MgGa2GeP4 (I-42m) by r2SCAN => density 3.54 g/cm³, energy above competing phases 18 meV/atom, cohesive energy 3.55 eV/atom
monoclinic Pb7HgAl16Se16S16 (P2) by HSEsol => net magnetic moment 0.0 μB/atom
cubic NaBaHO (F-43m) by HSE06 => calculated band gap 3.6 eV
hexagonal CaSe (P6_3/mmc) by HSE06 => calculated least direct gap 4.02 eV, calculated band gap with spin-orbit coupling 2.94 eV; vs measured: CaSe (NaCl type, Fm-3m): band gap = 3.85 eV (single crystal, 2 K, indirect, X conduction band to Γ valence band); CaSe (phase not stated): smallest direct gap = 4.9 eV (2 K, at X)